Simulation summary

[DFT (r2SCAN)] Sc₅Hf₂Zr₄ in C2/m: PDOS(EF) of scandium 3d orbitals per eV per atom of Sc = 0.97, PDOS(EF) of hafnium 5d orbitals per eV per atom of Hf = 1.02, PDOS(EF) of zirconium 4d orbitals per eV per atom of Zr = 1.08
[DFT (r2SCAN)] Pd₁₄SbAs in Amm2: PDOS(EF) of palladium 4d orbitals per eV per atom of Pd = 0.79, PDOS(EF) of antimony 5s orbitals per eV per atom of Sb = 0.11, PDOS(EF) of antimony 5p orbitals per eV per atom of Sb = 0.33, PDOS(EF) of arsenic 4s orbitals per eV per atom of As = 0.15, PDOS(EF) of arsenic 4p orbitals per eV per atom of As = 0.36
[DFT (r2SCAN)] Mn₂Fe₇ in P-3m1: PDOS(EF) of manganese 3d orbitals per eV per atom of Mn = 0.60, PDOS(EF) of iron 3d orbitals per eV per atom of Fe = 0.69
[DFT (r2SCAN)] MgFeGa in P4/nmm: PDOS(EF) of iron 3d orbitals per eV per atom of Fe = 0.93, PDOS(EF) of gallium 4s orbitals per eV per atom of Ga = 0.056, PDOS(EF) of gallium 4p orbitals per eV per atom of Ga = 0.61
[DFT (r2SCAN)] V₈Ga₃ in C2/m: PDOS(EF) of vanadium 3d orbitals per eV per atom of V = 0.83, PDOS(EF) of gallium 4s orbitals per eV per atom of Ga = 0.019, PDOS(EF) of gallium 4p orbitals per eV per atom of Ga = 0.18
[DFT (r2SCAN)] NiRu2Pt in Pmma: PDOS(EF) of nickel 3d orbitals per eV per atom of Ni = 0.99, PDOS(EF) of ruthenium 4d orbitals per eV per atom of Ru = 1.00, PDOS(EF) of platinum 5d orbitals per eV per atom of Pt = 0.57
[DFT (r2SCAN)] Zr₂Ti₂Co in C2/m: PDOS(EF) of zirconium 4d orbitals per eV per atom of Zr = 0.98, PDOS(EF) of titanium 3d orbitals per eV per atom of Ti = 1.28, PDOS(EF) of cobalt 3d orbitals per eV per atom of Co = 0.71
[DFT (r2SCAN)] LaIrGa₂ in P2₁/m: PDOS(EF) of lanthanum 5d orbitals per eV per atom of La = 0.77, PDOS(EF) of lanthanum 4f orbitals per eV per atom of La = 0.078, PDOS(EF) of iridium 5d orbitals per eV per atom of Ir = 0.43, PDOS(EF) of gallium 4s orbitals per eV per atom of Ga = 0.060, PDOS(EF) of gallium 4p orbitals per eV per atom of Ga = 0.40
[DFT (r2SCAN)] LaFeHf₂N₄ in Cmcm: PDOS(EF) of lanthanum 5d orbitals per eV per atom of La = 0.073, PDOS(EF) of lanthanum 4f orbitals per eV per atom of La = 0.042, PDOS(EF) of iron 3d orbitals per eV per atom of Fe = 0.76, PDOS(EF) of hafnium 5d orbitals per eV per atom of Hf = 0.11, PDOS(EF) of nitrogen 2p orbitals per eV per atom of N = 0.071
[DFT (r2SCAN)] MgNi4Al3 in P4/mmm: PDOS(EF) of nickel 3d orbitals per eV per atom of Ni = 0.52, PDOS(EF) of aluminum 3p orbitals per eV per atom of Al = 0.25
[DFT (r2SCAN)] Ba₃Au₃Zn in C2/m: PDOS(EF) of barium 5d orbitals per eV per atom of Ba = 0.92, PDOS(EF) of gold 5d orbitals per eV per atom of Au = 0.043, PDOS(EF) of zinc 3d orbitals per eV per atom of Zn = 0.005
[DFT (r2SCAN)] Y3Zn9Al2 in Immm: PDOS(EF) of yttrium 4d orbitals per eV per atom of Y = 0.92, PDOS(EF) of zinc 3d orbitals per eV per atom of Zn = 0.013, PDOS(EF) of aluminum 3p orbitals per eV per atom of Al = 0.37
[DFT (r2SCAN)] Ca₂Ir₃Sn₅ in Cmc2₁: PDOS(EF) of calcium 3d orbitals per eV per atom of Ca = 0.37, PDOS(EF) of iridium 5d orbitals per eV per atom of Ir = 0.54, PDOS(EF) of tin 5s orbitals per eV per atom of Sn = 0.066, PDOS(EF) of tin 5p orbitals per eV per atom of Sn = 0.41
[DFT (r2SCAN)] Pd₂TeO₆ in P4₂/mnm: PDOS(EF) of palladium 4d orbitals per eV per atom of Pd = 0.37, PDOS(EF) of tellurium 5s orbitals per eV per atom of Te = 0.018, PDOS(EF) of tellurium 5p orbitals per eV per atom of Te = 0.065, PDOS(EF) of oxygen 2p orbitals per eV per atom of O = 0.072
[DFT (r2SCAN)] MgAl5 in P1: PDOS(EF) of aluminum 3p orbitals per eV per atom of Al = 0.27
[DFT (r2SCAN)] Sc6PdSb2 in P-62m: PDOS(EF) of scandium 3d orbitals per eV per atom of Sc = 0.90, PDOS(EF) of palladium 4d orbitals per eV per atom of Pd = 0.12, PDOS(EF) of antimony 5s orbitals per eV per atom of Sb = 0.010, PDOS(EF) of antimony 5p orbitals per eV per atom of Sb = 0.066
[DFT (r2SCAN)] Mg₃ZrRh₄ in P4/mmm: PDOS(EF) of zirconium 4d orbitals per eV per atom of Zr = 0.36, PDOS(EF) of rhodium 4d orbitals per eV per atom of Rh = 0.39
[DFT (r2SCAN)] Hf₂MoSn in P4/mmm: PDOS(EF) of hafnium 5d orbitals per eV per atom of Hf = 0.50, PDOS(EF) of molybdenum 4d orbitals per eV per atom of Mo = 0.25, PDOS(EF) of tin 5s orbitals per eV per atom of Sn = 0.021, PDOS(EF) of tin 5p orbitals per eV per atom of Sn = 0.13
[DFT (r2SCAN)] BaSrAu2 in P4/mmm: PDOS(EF) of barium 5d orbitals per eV per atom of Ba = 0.98, PDOS(EF) of strontium 4d orbitals per eV per atom of Sr = 0.73, PDOS(EF) of gold 5d orbitals per eV per atom of Au = 0.048
[DFT (r2SCAN)] In₄Ge in C2/m: PDOS(EF) of indium 5s orbitals per eV per atom of In = 0.12, PDOS(EF) of indium 5p orbitals per eV per atom of In = 0.24, PDOS(EF) of germanium 4s orbitals per eV per atom of Ge = 0.069, PDOS(EF) of germanium 4p orbitals per eV per atom of Ge = 0.34
[DFT (r2SCAN)] Y₂Ir₄CuSi₃ in P-4m2: PDOS(EF) of yttrium 4d orbitals per eV per atom of Y = 0.70, PDOS(EF) of iridium 5d orbitals per eV per atom of Ir = 0.41, PDOS(EF) of copper 3d orbitals per eV per atom of Cu = 0.20, PDOS(EF) of silicon 3p orbitals per eV per atom of Si = 0.42
[DFT (r2SCAN)] ScRh₄CuAl₂ in P4/mmm: PDOS(EF) of scandium 3d orbitals per eV per atom of Sc = 0.19, PDOS(EF) of rhodium 4d orbitals per eV per atom of Rh = 0.48, PDOS(EF) of copper 3d orbitals per eV per atom of Cu = 0.29, PDOS(EF) of aluminum 3p orbitals per eV per atom of Al = 0.18
[DFT (r2SCAN)] Cu₃AuZn₃ in P-1: PDOS(EF) of copper 3d orbitals per eV per atom of Cu = 0.089, PDOS(EF) of gold 5d orbitals per eV per atom of Au = 0.068, PDOS(EF) of zinc 3d orbitals per eV per atom of Zn = 0.007
[r2SCAN+rVV10] Zr3SbS8 in R-3m: PDOS(EF) of zirconium 4d orbitals per eV per atom of Zr = 0.18, PDOS(EF) of antimony 5s orbitals per eV per atom of Sb = 0.37, PDOS(EF) of antimony 5p orbitals per eV per atom of Sb = 0.027, PDOS(EF) of sulfur 3p orbitals per eV per atom of S = 0.10